DFT results

We ran r2SCAN on carbon at the nitrogen position in titanium molybdenum nitride (TiMoN) (space group No. 15) (1 in 10) and found that its average DOS within approximately ±0.4 eV of the Fermi level is 0.556 states/eV per atom.

When bismuth at the germanium position in platinum germanide (PtGe2) (space group No. 58) (1 in 16) is calculated with LAK, the average DOS within approximately ±0.4 eV of the Fermi level is 0.314 states/eV per atom.

When Cu substituting for Li in LiZn3 (space group P63/mmc) (1 in 6) is calculated with r2SCAN (remark: doubtful), the average DOS within approximately ±0.4 eV of the Fermi level is 0.206 states/eV per atom.

When monteponite (CdO) is calculated with WC, the average DOS within approximately ±0.4 eV of the Fermi level is 0.297 states/eV per atom.

We ran PBEsol on niobium at the hafnium position (next to 6 C) in Hf4C3N (space group No. 221) (1 in 16) and found that its average DOS within approximately ±0.4 eV of the Fermi level is 0.207 states/eV per atom.

We ran r2SCAN on lead at the strontium position in strontium hafnium ruthenium oxide (Sr2HfRuO6) (space group No. 87) (1 in 6) and found that its average DOS within approximately ±0.4 eV of the Fermi level is 0.237 states/eV per atom, its spin polarisation near the Fermi level is -99.12 %, its total magnetic moment per cell is 6 μB and its maximum site-projected spin moment is 1.129 μB.

We ran MS2 on NaAgSc2Te2Se2 (space group No. 123) and found that its average DOS within approximately ±0.4 eV of the Fermi level is 0.251 states/eV per atom.

When phosphorus at the carbon position in Si4C3Ge (space group No. 215) (1 in 12) is calculated with PBE, the average DOS within approximately ±0.4 eV of the Fermi level is 0.053 states/eV per atom.

We ran revPBE on a neutral vacant zirconium site in ordered Hf0.5Zr0.5C (space group No. 123) (32-atom cell) and found that its average DOS within approximately ±0.4 eV of the Fermi level is 0.254 states/eV per atom.

We ran r2SCAN on a neutral vacant nitrogen site (next to 1 Hf, 3 Ti and 2 Zr) in hafnium zirconium titanium nitride (HfZr2Ti3N6) (space group No. 1) (36-atom cell) and found that its average DOS within approximately ±0.4 eV of the Fermi level is 0.392 states/eV per atom.

We ran PBEsol on silver at the palladium position in strontium palladium arsenide (SrPd2As2) (space group No. 139) (25% Ag) and found that its average DOS within approximately ±0.4 eV of the Fermi level is 0.351 states/eV per atom.

When Sr3HfTaNbO9 (space group No. 38) is calculated with r2SCAN, the average DOS within approximately ±0.4 eV of the Fermi level is 0.188 states/eV per atom.

When cadmium at the lithium position in lithium iron phosphide (LiFeP) (space group No. 129) (25% Cd) is calculated with PBE+SOC, the average DOS within approximately ±0.4 eV of the Fermi level is 0.385 states/eV per atom.

When the neutral carbon interstitial in tantalum niobium molybdenum phosphide (TaNbMoP3) (space group No. 156) (under +1% of biaxial strain in the (0001) plane, 24-atom cell) is calculated with PBEsol, the average DOS within approximately ±0.4 eV of the Fermi level is 0.401 states/eV per atom.

We ran LDA on aluminum at the nickel position in nickel copper antimonide (NiCuSb2) (space group No. 164) (25% Al) and found that its average DOS within approximately ±0.4 eV of the Fermi level is 0.404 states/eV per atom.

When silicon at the nitrogen position in Al2NP (space group No. 166) (1 in 7) is calculated with r2SCAN, the average DOS within approximately ±0.4 eV of the Fermi level is 0.168 states/eV per atom.